formula  space group  system  method  energy measured from that of the R3 ordering with an unlike-pair fraction of 75% [meV per atom]
ordered InGa₀.₅Al₀.₅S₃  R3  R3-ordered, unlike-pair fraction 12%  PET-OMat-S (machine-learned potential)  -0.191